formula	symmetry	system	theory	remark	result
BaSrPtSi	R3m, #160	(11-20) slab, 6.4-Å-thick slab	DFT (PBEsol)	-	surface energy 0.68 J/m2
TiNb6Ga	Amm2, #38	Si dopant on a Ga site, 1 of 4 replaced	HSE03	-	density of states within about 0.4 eV of the Fermi level 0.907 states/eV per atom
HfMnInS3	Cmcm, #63	neutral Mn vacancy defect, cell size N_atoms = 36	hybrid DFT (HSE06)	not the ground state	density of states within about 0.4 eV of the Fermi level 0.157 states/eV per atom; spin polarisation near the Fermi level -87.07 %; net spin moment of the cell 21 μB; largest spin moment on one atom 4.155 μB
Sr2Bi2NiTe2O12	R-3, #148	-	DFT (PBEsol)	-	energy of formation -1.62 eV/atom
MnFeAs	F-43m, #216	(110) slab, 9.6-Å-thick slab	DFT (PBEsol)	doubtful	net moment 0.62 μB/atom
Hf2Zr2TiSe10	P3m1, #156	-	r2SCAN+D3(BJ)	-	lattice constant a 3.729 Å; lattice constant c 30.74 Å
Rh6BSn4	P63/mmc, #194	P dopant on a B site, 1 of 4 replaced	r2SCAN+SOC	-	density of states within about 0.4 eV of the Fermi level 0.278 states/eV per atom
CaNi4Au8	C2/m, #12	neutral Au self-interstitial, 26-atom supercell, referenced to the pure elements	DFT (PBEsol)	doubtful: a label or description may not fit the structure that was computed	defect formation energy 2.44 eV
RbNaPb2As2	P3m1, #156	(11-20) slab, 6.4-Å-thick slab	MS1	-	electron affinity 2.99 eV
BaPdZnAl	R3m, #160	(11-20) slab, 10.9-Å-thick slab	hybrid DFT (HSE06)	-	work function 2.74 eV
EuCdSn	P63mc, #186	(10-10) slab, 4.2-Å-thick slab	hybrid DFT (HSE06)	-	work function 3.60 eV
ordered In0.875Ga0.125As	Cmm2, #35	neutral Ga-on-As antisite (site 1 of 4), cell size N_atoms = 32	hybrid DFT (HSE06)	-	calculated gap between filled and empty levels 0.000 eV
strontium selenate	I41/a, #88	(001) slab, 12.1-Å-thick slab	optB86b-vdW	doubtful: it includes the strain energy of another functional's geometry	surface energy 0.59 J/m2
Mg3YSc3	P63/m, #176	(0001) slab, 10.5-Å-thick slab	r2SCAN+D3(BJ)-ATM	-	density of states within about 0.2 eV of the Fermi level 1.602 states/eV per atom
Au2Ag3	R-3m, #166	(0001) slab, 11.8-Å-thick slab	r2SCAN+SOC	-	surface energy 1.07 J/m2
Y2Au2Pb	P42/mnm, #136	(100) slab, 11.9-Å-thick slab	DFT (r2SCAN)	-	mean distance to the nearest neighbour 2.956 Å; distance between the film's outermost nuclei 10.33 Å; shortest distance between two atoms 2.850 Å
Sr2SbSnP	P21/m, #11	(010) slab, 17.6-Å-thick slab	DFT (r2SCAN)	-	ionization energy 3.90 eV
Hf6PtIn2	P-62m, #189	neutral Hf vacancy defect (14-fold site), 27-atom supercell, referenced to the pure elements	hybrid DFT (HSE06)	doubtful: it includes the strain energy of another functional's geometry	defect formation energy 2.87 eV
Ga2SbAs	Cmmm	-	WC	doubtful: it includes the strain energy of another functional's geometry	energy of mixing from GaAs and GaSb in the P42/mnm structure 14.38 meV/atom
NaBiHf2O6	R3, #146	P dopant on an O site (2-fold site), 1 of 18 replaced	DD-r2SCANH	doubtful: differences from other cells or methods may come from unequal k-meshes, smearings or other settings	largest spin moment on one atom 0.382 μB
Pt6Al5In3Si	R3, #146	-	hybrid DFT (HSE06)	-	calculated band gap 0.00 eV
Ag3NO3Se	R3c, #161	Pt dopant on an Ag site, 1 of 12 replaced	hybrid DFT (HSE06)	-	substitution energy 1.61 eV
CaZrGe2O7	C2	-	DFT (PBEsol)	doubtful: the cell is unstable against strain in DFT	shear modulus (Hill average) 23.58 GPa; Young's modulus (Hill average) 66.49 GPa; Poisson's ratio (Hill average) 0.410; longitudinal speed of sound in a polycrystal 5.940 km/s; transverse speed of sound in a polycrystal 2.320 km/s; elastic Debye temperature 329.7 K
MgRh2Ni	I-4m2, #119	(100) slab, 3.7-Å-thick slab	DFT (r2SCAN)	-	work function 4.18 eV